Compound & Space group & observed & Functional & Result \\
\hline
C15 LaMg$_{2}$ & Fd-3m, cubic & density = 3.677 g/cm³ & r²SCAN & density 3.67 g/cm3; energy relative to competing phases -7 meV per atom; cohesive energy 2.60 eV atom⁻¹; density of states at the Fermi level 0.74 per eV per atom \\
potassium lutetium tungstate & P-3m1, trigonal & - & r²SCAN & density 5.34 g/cm3; cohesive energy 6.36 eV atom⁻¹ \\
Zr7N6H2 & R-3m & - & r²SCAN & density 7.00 g/cm3; energy relative to competing phases 3 meV per atom; cohesive energy 6.57 eV atom⁻¹; density of states at the Fermi level 0.17 per eV per atom \\
Hg$_{2}$Cd$_{2}$GeS$_{6}$ & Cc, monoclinic & - & r2SCAN+rVV10 & density 5.76 g/cm3; energy relative to competing phases 7 meV per atom; cohesive energy 2.91 eV atom⁻¹ \\
Ca2HgCdS4 & R-3m & - & r2SCAN+rVV10 & density 5.00 g/cm3; energy relative to competing phases 89 meV per atom; cohesive energy 3.76 eV atom⁻¹ \\
DyScZn$_{2}$Ga$_{2}$ & P3m1, trigonal & - & GGA-PBEsol & density 7.32 g/cm3; density of states at the Fermi level 0.18 per eV per atom \\
HfTa$_{2}$As & Cmcm, orthorhombic & - & r²SCAN & density 14.15 g/cm3; energy relative to competing phases 26 meV per atom; cohesive energy 6.85 eV atom⁻¹; density of states at the Fermi level 0.41 per eV per atom \\
ZnCrRhO4 & P4122 & - & r2SCAN+U & density 6.33 g/cm3; energy relative to competing phases -5 meV per atom \\